Calculated properties

When Al₃As₂Sb (P3m1) (+1% biaxial strain in the (0001) plane) is calculated with WC, the calculated minimum direct band gap is 0.558 eV.
Experiment gives unstrained GaAs0.25Sb0.75 (alloy, F-43m) a band gap of 0.68 eV (polycrystal, 300 K, optical). We ran r2SCAN on ordered GaAs₀.₂₅Sb₀.₇₅ (Amm2) (on the lattice of In4AsSb3) and found that its calculated band gap is 0.00 eV.
We ran PET-OMAD-S (machine-learned potential) on AlLi₂O₄Sc (I4̄2m) and found that its stiffness matrix element C44 is 65.79 GPa, its polycrystalline Poisson's ratio ν (Hill average) is 0.288, its longitudinal sound speed in the polycrystalline material is 7.301 km/s, its shear sound speed (polycrystalline) is 3.984 km/s and its Debye characteristic temperature from elastic data is 595.7 K.
We ran r2SCAN on C₃Ge₂HfSi₄ (Cm) and found that its ⟨d_NN⟩ (Hf site, 2-fold coordination) is 2.149 Å.
When PtCuGa4 (P4/mmm) is calculated with SOGGA, the density of electronic states g(E) within roughly 0.2 eV on either side of the Fermi level is 0.312 states/eV per atom.
We ran LDA on CsHI₂ (C2/c) (remark: without LO-TO splitting) and found that its highest Γ-point phonon frequency is 1118 cm^-1.
When GaS₄Sb₃Te₂ (Cm) is calculated with PET-OMAD-S+D3(BJ) (machine-learned potential) (remark: doubtful: this method may have relaxed the cell to another structure than the given one), the V/N is 23.2 Å^3/atom.
We ran LDA on CuN₂Ta (R3̄m) (remark: doubtful: it includes the strain energy of another functional's geometry) and found that its formation energy per atom is -0.55 eV per atom.